{"compound": "O vacancy with added N near the amorphous SiO2/amorphous InGaZnO4 interface", "system": "6.4 Å deep in a-InGaZnO4, measured from interface 1", "method": "TASK", "remark": "one site in one model; shallow levels aren't counted; the defect moves or rebonds away from this site; includes a wider rearrangement of the stack; a more oxidized form may be more stable", "most stable defect charge state with the Fermi energy at the amorphous InGaZnO4 valence-band edge [e]": 5}